DFT results

Formula; Symmetry; Functional; Result
YMoN2; Pnma; r2SCAN; "C_abs/V of a small sphere in water (400–700 nm) 8.3 μm²/μm³; C_abs/V of a small sphere in water (700–1350 nm) 4.6 μm²/μm³"
ErTlP2Se6; No. 4; r²SCAN+rVV10; "shear modulus μ 16.0 GPa; E 40.6 GPa; Poisson ratio 0.27; theoretical density 5.88 g/cc; bulk modulus 28.9 GPa; A^U 0.60"
NiFe2Si; No. 139; r2SCAN; "unscreened Drude ħω_p 5.69 eV; minimum Drude plasma frequency over polarization directions 5.48 eV; ħω of the lowest plasmon 19.79 eV; plasmonic figure of merit −ε′/ε″ at 633 nm 0.25; total solar absorptance of an opaque surface 39 %; visible light transmission (VLT) through a 10 nm film 23 %"
SnMn4Ti; No. 216; r2SCAN; N(EF) 0.85 per eV per atom
MoIrZn; P4mm; r2SCAN; computed energy gap including spin-orbit interaction 0.00 eV
C20H16Br2; No. 2; r²SCAN+rVV10; "number of electrons in occupied 2p states per C atom 3.1; number of electrons in occupied 1s states per H atom 0.7; VBM-referenced center of mass of the occupied H 1s partial DOS -5.72 eV; number of electrons in occupied 4p states per Br atom 5.2; VBM-referenced center of mass of the occupied Br 4p partial DOS -1.87 eV"
Ce4Si2O7Se3; No. 141; r2SCAN; "first-neighbor distance r(Si–O) 1.63 Å; first-neighbor distance r(Ce–O) 2.40 Å; first-neighbor distance r(Ce–Se) 2.97 Å"
ordered Nb3Sn0.75Ge0.25; No. 47; r2SCAN; atomic volume 18.2 Å³ per atom
MgNaKO2; No. 15; r2SCAN; "E_above_hull 8 meV/atom; cohesive energy 3.81 eV/atom; theoretical density 2.60 g/cc"
Ag5Au2Sn; Pbam; r2SCAN; density of states at the Fermi level with spin-orbit coupling 0.29 per eV per atom
In4MnCaSe8; No. 160; r²SCAN+rVV10; "logarithmic volume derivative of the magnetic moment 0.08; bulk modulus 57.2 GPa"
Ni12CrHf3; No. 123; r2SCAN; N(EF) 0.49 per eV per atom